Within PBEsol+SOC, platinum manganese in Pmma is found to have a density of electronic states g(E) within roughly 0.4 eV on either side of the Fermi level of 0.670 states/eV per atom, a largest local spin magnetic moment μ<sub>spin</sub> of 3.286 Bohr magnetons and a largest single-atom μ<sub>orb</sub> (magnitude) of 0.033 Bohr magnetons. In the lab, MnPt (ordered) shows an ordered moment of 4.3 μB (for Mn, neutron diffraction).